{"formula": "CoNiW2As4", "sg": "P-3m1", "xc": "PBEsol", "N(E) within ~0.2 eV of E_F [states/eV per atom]": 0.366, "shear modulus (VRH average) [GPa]": 102.8, "Young's modulus (Voigt–Reuss–Hill average) [GPa]": 261.8, "C11 [GPa]": 285.7, "C12 [GPa]": 129.1, "C13 [GPa]": 144.4}
{"formula": "FeCo2Ga", "sg": "Fm-3m", "case": "+1.5% uniaxial strain along [111], other dimensions held", "xc": "r²SCAN", "N(E) within ~0.2 eV of E_F [states/eV per atom]": 0.437, "average v_F [10⁵ m/s]": 4.593, "spin polarisation of the electronic states near the Fermi level [%]": -15.83, "largest local magnetic moment (spin contribution) [μ_B]": 2.975, "E(ε) − E(0) [meV per atom]": 3.114, "uniaxial stress (+ tensile, − compressive) [GPa]": 5.489}
{"formula": "TiVGe", "sg": "No. 139", "case": "-0.5% uniaxial strain along [100]", "xc": "LDA", "N(E) within ~0.2 eV of E_F [states/eV per atom]": 0.599}
{"formula": "Mg5Si", "sg": "No. 189", "xc": "r²SCAN", "remark": "doubtful", "N(E) within ~0.2 eV of E_F [states/eV per atom]": 0.366}